Calculated properties

compound, space group, functional, result
monoclinic HgBiAs, Cm, r2SCAN+rVV10, E_form 0.1 eV/atom
delta-Gd₂Si₂O₇, Pnma, "Meep, on r2SCAN with the gap of HSE06", 193 nm extinction ratio as a wire-grid polarizer -0.1 dB; transmittance of the wire-grid polariser at a wavelength of 193 nm 96 %